Computed values

According to DFT (PBEsol), the band of the bend of CH bonded to two C and Ru (mixed with the Si-O stretch of OH bonded to Ru and Si; the 5th highest in wavenumber of 5 such; 6 modes per cell) at the reacting site after the step O-H* + RuCp2 → O-Ru(C5H5)* + CpH on α-cristobalite SiO2(101) surface with 4.9 single silanol groups per nm² (cell area 1.6 nm²) (remark: not checked against measurements; the product may have lower forms; rough, from few k-points) has an IR intensity per cell summed over both in-plane directions of 180 km/mol.